DFT results

Q: What does r²SCAN give for a substitutional H impurity at the O site (3-fold site) in As1 Na1 Ni1 O4 in #148 (1 out of 24)?
A: The a is 4.953 Å, the cell parameter along the c axis is 26.40 Å, the mean shortest interatomic distance from the doping site is 1.708 Å and the relative change in volume per atom is -0.062 %.

Task: estimate the HSE06 result for Mg5 Pt1 Rh4 (110) in #123 (8.7 Å slab).
Answer: work function Φ 4.28 eV